RuSbAs in P2_1/c, No. 14, (110) slab, t_film = 12.4 Å / hybrid DFT (HSE06) / calculated minimum vertical band gap: 0.375 eV